- zinc-blende ZnS (F-43m): PBEsol a-axis lattice constant 5.361 Å, crystal density 4.201 g cm⁻³, average nearest-neighbour interatomic distance 2.321 Å, mean bond length at the Zn site for 4-fold coordination 2.321 Å; vs expt.: a = 5.4 Å (sphalerite), density 4.1 g/cm³ (zinc blende, average for mineral)